DFT results

Formula & Case & Method & Remark & log10 of the Ru(0001)/SiOCH uptake rate ratio at 250 °C & log10 of the Ru(0001)/SiOCH uptake rate ratio at 350 °C \\
\hline
bare Ru(0001) against SiOCH (modelled by methylated amorphous SiO$_2$ with 2.8 Si-CH$_3$ and 1.4 OH per nm²) & initial uptake of bis(ethylcyclopentadienyl)ruthenium after the inhibitor N,N-dimethylaniline (100 Pa; a layer with a one-molecule gap in each cell wherever it stays), precursor partial pressure 10 Pa & transition-state theory on r2SCAN+rVV10 (no better than guessing on published processes) & this method missed its lab check on sticking probabilities; first steps on ideal surfaces, not a film's selectivity; one patch of a glass that a learned potential made; the slab may have a lower form; this approach missed its lab check on selectivity; uptake on Ru(0001) is rough; uptake on SiOCH may be too high & 18.6 & 15.6 \\